Q: What does PBE0@PBE give for wurtzite AlN(11-20) surface (6.3 Å thick layer)?
A: The computed band gap is 4.71 eV.
Measurements on bulk AlN (2H, P63mc) find a band gap of 6.2 eV (direct).

Task: estimate the PET-OMat-S+D3(BJ) (machine-learned potential) result for the (001) surface of CsGaS2-mC16 (C2/c) (8.3 Å film).
Answer: surface energy per unit area 0.50 J m-2

Task: estimate the PBE result for delta-Ni2Si.
Answer: density of electronic states g(E) within roughly 0.4 eV on either side of the Fermi level 0.419 states/eV per atom

Task: estimate the PBE result for the neutral V_Sb defect (next to 3 Se and 2 Te) in a sheet of As2Sb2Se3Te3 (calculated in a cell of 30 atoms) (remark: doubtful).
Answer: electron work function 5.03 eV

Task: estimate the PBE+D3(BJ) result for a nanosheet of SnPtS2Se2 (Pm) (layer count 1).
Answer: computed direct band gap 1.383 eV

Q: What does PBE give for Hf3WO8 (P-4m2)?
A: The atomic volume is 10.8 Å³ per atom.

Task: estimate the PBEsol result for a (010) film of WMo (about 9 Å thick ({110} on the underlying cubic axes)).
Answer: a 3.141 Å, b lattice parameter 4.450 Å, avg. NN distance rNN 2.655 Å and out-of-plane distance between the outermost atoms 6.522 Å

Task: estimate the PET-OMat-S (machine-learned potential) result for the neutral V_Zr defect (next to 2 S and 4 Se) in a sheet of ZrSSe (36-atom supercell, referenced to the pure elements).
Answer: defect formation enthalpy ΔHf 6.18 eV